* Hf-site W near the a-HfO$_{2}$/a-SiO$_{2}$ interface, d = 0.3 Å from interface 2 into a-HfO$_{2}$, local coordination 7 × O: TASK (remark: one site in one model; a metastable level in HSE06; includes a wider rearrangement of the stack; not converged with the cell's size; the same calculation in HSE06 missed its lab check) transition level above valence band of amorphous HfO2 (0/-2) 3.64 eV